- Pd₄SeS₇ (R3): DFT (PBE) (remark: doubtful: the cell and its end members may not have kept one structure) formation energy referenced to the Pa3̄ phases of PdSe₂ and PdS₂ 7.927 meV/atom